Simulation summary

[ωB97X-D3(BJ)] the product complex of the gas-phase ligand exchange BHBr2 + BH3 → BH2Br + BH2Br, singlet: B-Br internuclear distance for the bond broken in going from reactants to products = 3.19 Å, B-Br Mayer bond order (bond broken by the reaction) = 0.05, B-H internuclear distance for the bond broken in going from reactants to products = 2.57 Å, B-H Mayer bond order (bond broken by the reaction) = 0.00, B–H separation for the bond created by the reaction = 1.19 Å, boron-hydrogen bond order from Mayer analysis for the bond that the reaction forms = 1.00
[r2SCAN+rVV10//rev-vdW-DF2] reaction Al(iPr-amd)(C2H5)* → Al(iPr-amd)* + C2H5* on Al-terminated NiAl(100), iPr-amd: N,N'-diisopropylacetamidinate (remark: this method puts whole depositions too far uphill): ΔE of reaction with adsorbates at infinite separation = -0.06 eV